Calculated properties

Within r²SCAN, Y$_{9}$Pd$_{6}$H in R3, No. 146 is found to have a calculated density of 6.51 g/cm3, a cohesive energy of 4.75 eV per atom and a DOS(E$_{F}$) of 0.956 per eV per atom.

Within r²SCAN, CaZn$_{3}$Al$_{2}$ in P6$_{3}$/mmc, No. 194 is found to have a calculated density of 4.46 g/cm3, a cohesive energy of 2.46 eV per atom and a DOS(E$_{F}$) of 0.334 per eV per atom.

NiTi$_{3}$O$_{8}$ in Cmmm, No. 65 was studied in r²SCAN+U, where its calculated density equals 4.56 g/cm3 and its energy relative to the most stable decomposition products equals 110 meV per atom.

LaLuO$_{3}$ (lanthanum lutetium oxide) in Pnma, No. 62 was studied in r²SCAN, where its calculated density equals 8.21 g/cm3, its energy relative to the most stable decomposition products equals -12 meV per atom and its cohesive energy equals 7.14 eV per atom.

LiScHf$_{5}$Zr$_{14}$O$_{39}$ in P1, No. 1 was studied in r²SCAN, where its calculated density equals 6.71 g/cm3, its energy relative to the most stable decomposition products equals 37 meV per atom and its cohesive energy equals 7.46 eV per atom.

LiPd$_{2}$Al in I4/mmm, No. 139 was studied in r²SCAN+rVV10, where its calculated density equals 7.73 g/cm3, its energy relative to the most stable decomposition products equals -43 meV per atom, its cohesive energy equals 4.36 eV per atom and its DOS(E$_{F}$) equals 0.26 per eV per atom.

Within r²SCAN, TaNb$_{2}$C$_{2}$HS in P$\bar{3}$m1, No. 164 is found to have a calculated density of 8.20 g/cm3, an energy relative to the most stable decomposition products of 56 meV per atom, a cohesive energy of 6.63 eV per atom and a DOS(E$_{F}$) of 0.41 per eV per atom.

In experiments on CoSb2 (P21/c), the density is 8.34 g/cm³ (300 K). monoclinic CoSb2 in P21/c was studied in r²SCAN, where its calculated density equals 8.33 g/cm3, its energy relative to the most stable decomposition products equals 42 meV per atom, its cohesive energy equals 3.36 eV per atom and its DOS(E$_{F}$) equals 0.18 per eV per atom.

When GdB2 (P6/mmm) is measured, the density is 7.92 g/cm³ (hexagonal, theoretical density). Within r²SCAN, GdB2 in P6/mmm is found to have a calculated density of 7.96 g/cm3, an energy relative to the most stable decomposition products of 64 meV per atom, a cohesive energy of 5.99 eV per atom and a DOS(E$_{F}$) of 0.42 per eV per atom.

Within r²SCAN, Li$_{2}$SbAs in I$\bar{4}$, No. 82 is found to have a calculated density of 3.90 g/cm3, an energy relative to the most stable decomposition products of 113 meV per atom and a cohesive energy of 2.59 eV per atom.

Within r²SCAN, Pt$_{2}$Si$_{3}$ in Pnma, No. 62 is found to have a calculated density of 9.83 g/cm3, an energy relative to the most stable decomposition products of 14 meV per atom, a cohesive energy of 5.61 eV per atom and a DOS(E$_{F}$) of 0.19 per eV per atom.

AgB$_{3}$O$_{5}$ in Pna2$_{1}$, No. 33 was studied in r²SCAN, where its calculated density equals 3.96 g/cm3, its energy relative to the most stable decomposition products equals -10 meV per atom and its cohesive energy equals 6.15 eV per atom.